Calculated properties

Compound; Symmetry; Case; Method; Remark; Result
AgAu3In8; Pm-3m; -; LDA; -; bulk modulus 76 GPa
IrIn2; P4/mmm; -; optB88-vdW; doubtful: it includes the strain energy of another functional's geometry; energy of formation -0.02 eV per atom
Zr2TaSe4Te2; C2/m; -; rVV10; -; volume 27.0 Å³ per atom
NbIrPb; F-43m; -; evGW0@PBEsol; -; calculated smallest direct gap 1.964 eV
ordered KSe0.5S0.5; P6_3mc; -; r²SCAN+D3(BJ); -; "mean electronic relative permittivity 3.462; long-wavelength refractive index (mean over directions) 1.861"
CsRbHg2Bi2; P4mm; -; PBEsol; -; lowest optical phonon at the zone centre (negative if imaginary) 32.68 cm⁻¹
Fr2YInI6; Fm-3m; -; PBEsol; -; energy of formation -1.43 eV per atom
NaZr2BiTe2; R-3m; at 3 GPa; r²SCAN; -; lowest optical phonon at the zone centre (negative if imaginary) 77.80 cm⁻¹
Mg2AgInSe4; I-42m; at 1 GPa; TASK; -; calculated band gap 2.61 eV
V3In; Pm-3n; -; HSE06; -; energy of formation 0.14 eV per atom
Zr2TiPtSi4; Pm; fixed Zr2TiNiSi4 cell; PBEsol; -; "mean distance to the nearest neighbour 2.496 Å; mean distance from the Pt site to its 10 nearest neighbours 2.658 Å"
LaYO3 (lanthanum yttrium oxide); P-6m2; -; MS0; -; calculated band gap 2.22 eV
Ti4IrAg; P4/mmm; at 4 GPa; r²SCAN+SOC; -; calculated band gap 0.00 eV
K2Na2OSe; P4mm; (100) plane strained biaxially by -0.8%; PBEsol; without LO-TO splitting; top optical phonon 256 cm⁻¹
ordered ReS1.2Se0.8; Cm; -; r²SCAN+D3(BJ); -; "density 8.427 g/cm³; mean distance to the nearest neighbour 2.402 Å; lattice constant a 12.84 Å; lattice constant b 3.114 Å; lattice constant c 14.76 Å; β of the conventional cell 106.0 °"
MgLi2TiSe4; I-4; -; r²SCAN+D3(BJ)-ATM; -; hole mass (harmonic mean over directions) 1.223 m_e